First-principles data

RbMg4Sb3 [R-3m] was studied in DFT (PBEsol), where its direction-averaged hole mass mh (harmonic mean) equals 0.253 mₑ, its polycrystalline shear modulus in the Voigt-Reuss-Hill approximation equals 18.68 GPa, its isotropic Young's modulus in the Voigt–Reuss–Hill (VRH) scheme equals 46.28 GPa, its elastic stiffness c11 equals 63.59 GPa and its elastic stiffness c12 equals 24.46 GPa.
ordered GaTe₀.₅Se₀.₅ [R3m] was studied in TASK, where its direction-averaged hole mass mh (harmonic mean) equals 0.475 mₑ.
Within HISS, Pb₃S₂I₂ [C2/m] is found to have a direction-averaged hole mass mh (harmonic mean) of 0.358 mₑ.
MgZn4Te3Se2 [P1] was studied in DFT-LDA, where its direction-averaged hole mass mh (harmonic mean) equals 0.233 mₑ.
titanium orthosilicate (TiSiO₄) [I4₁md] was studied in HSE06 hybrid DFT, where its direction-averaged hole mass mh (harmonic mean) equals 1.549 mₑ.
Within MS-PBEl, BaSr₂BPO₃ [P6₃mc] (remark: doubtful) is found to have a direction-averaged hole mass mh (harmonic mean) of 1.211 mₑ.
the tantalum ruthenium phosphide TaRuP [F4̄3m] was studied in r2SCAN meta-GGA, where its direction-averaged hole mass mh (harmonic mean) equals 0.618 mₑ.
Within DFT-LDA, the strontium cadmium iodide Sr₂CdI₆ [P3̄1m] is found to have a direction-averaged hole mass mh (harmonic mean) of 0.603 mₑ, a polycrystalline shear modulus in the Voigt-Reuss-Hill approximation of 6.21 GPa, an isotropic Young's modulus in the Voigt–Reuss–Hill (VRH) scheme of 16.26 GPa, an elastic stiffness c11 of 29.51 GPa, an elastic stiffness c12 of 10.10 GPa and an elastic stiffness c13 of 8.33 GPa.
Within DFT (PBEsol), the sodium mercury indium bromide NaHgInBr₆ [P312] (remark: doubtful) is found to have a direction-averaged hole mass mh (harmonic mean) of 1.319 mₑ.
Within DFT-LDA, the beryllium cadmium selenide BeCdSe₂ [Pmn2₁] (remark: doubtful) is found to have a direction-averaged hole mass mh (harmonic mean) of 0.712 mₑ.
Within r2SCAN+rVV10, the strontium magnesium antimonide SrMg₅Sb₄ [P3̄m1] is found to have a direction-averaged hole mass mh (harmonic mean) of 0.237 mₑ.
Within r2SCAN meta-GGA, the barium actinium gallium oxide BaAcGaO₄ [I4mm] is found to have a direction-averaged hole mass mh (harmonic mean) of 1.312 mₑ.